Computed values

A surface O atom (bonded to Si, and to Hf of the adsorbate; 0.3 Å below the adsorbate-free surface's top heavy atom) beside the adsorbed product of the step O-H* + Hf(NEt2)4 → O-Hf(NEt2)3* + HNEt2 on α-cristobalite SiO2(101) with 4.9 Q³ silanols/nm² (θ = 0.61 nm⁻²) was studied in r2SCAN+rVV10 (remark: the product may have lower forms), where its bond length O-Si equals 1.59 Å and its bond length O-Hf (to the adsorbate) equals 1.99 Å.